Computed values

According to transition-state theory on rev-vdW-DF2//r2SCAN+rVV10 (no better than guessing on published processes), the initial uptake of HfCl4 after the inhibitor butanal (100 Pa; a full layer wherever it stays) on bare Ru(0001) vs. a-SiO2 (4.1 OH/nm²) (p_precursor = 10 Pa) (remark: this method missed its lab check on sticking probabilities; first steps on ideal surfaces, not a film's selectivity; one patch of a glass that a learned potential made; the slab has a lower form; this approach missed its lab check on selectivity; uptake on Ru(0001) is rough) has a log10 of the uptake selectivity for Ru(0001) over SiO2 (ratio of rates) at 150 °C of -3.1, a log10 of the uptake selectivity for Ru(0001) over SiO2 (ratio of rates) at 250 °C of -3.0 and a log10 of the uptake selectivity for Ru(0001) over SiO2 (ratio of rates) at 350 °C of -2.6.